Computed values

In experiments on BeTe (F-43m), the band gap is 2.8 eV (indirect). N12-SX predicts that wurtzite beryllium telluride has a calculated energy band gap of 2.92 eV. LDA predicts that F6LiV (Fm-3m, No. 225) has a calculated smallest direct gap of 3.087 eV. r²SCAN predicts that TaVSn2 (I4mm) (at 2 GPa) has a minimum optical phonon frequency ω_min at the Γ point (imaginary modes negative) of 68.75 1/cm. GGA-PBEsol predicts that C2NbTa2 (R-3m, No. 166) (on the lattice of NbV2C2) has an intrinsic resistivity at 300 K of 10.4 μΩ-cm. r²SCAN predicts that AlAs4Ga4N (P1, No. 1) has a conduction-band effective mass of 0.08 mₑ. LDA predicts that KO2Y (P6_3/mmc, No. 194) (remark: doubtful: it includes the strain energy of another functional's geometry) has a formation energy from the elements of -3.14 eV atom⁻¹. r²SCAN+D3(BJ) predicts that AsF3 (Pna21) (at 3 GPa) has a unit cell dimension a of 6.447 angstrom, a b-axis length of 4.836 angstrom, a c of 6.915 angstrom, a D_calc of 4.064 g cm⁻³, a mean NN distance of 1.752 angstrom and a shortest As–X distance (X in the first shell) of 1.749 angstrom. PET-OMAD-S (machine-learned potential) gives ordered AlP0.4As0.4Sb0.2 (Imm2, No. 44) (at 2 GPa) an average κ_L at 300 K of 22.38 W m-1 K-1 and a mean κ_lat of the monoisotopic crystal at T = 300 K of 22.51 W m-1 K-1. r²SCAN gives cubic lithium antimonide (+1.2% shear strain between [110] and [001]) (remark: without LO-TO splitting) a highest Γ-point phonon frequency of 345 1/cm. GGA-PBEsol gives ordered In0.25Ga0.5Al0.25P (Amm2, No. 38) a cell volume per atom of 21.4 Å³ per atom. MS-PBEl gives KSc2F7 (Cmmm) a calculated energy band gap of 6.55 eV. PET-OMat-S (machine-learned potential) predicts that ordered Ta0.5Nb0.5 (Cmme, No. 67) has a minimum optical phonon frequency ω_min at the Γ point (imaginary modes negative) of 64.87 1/cm.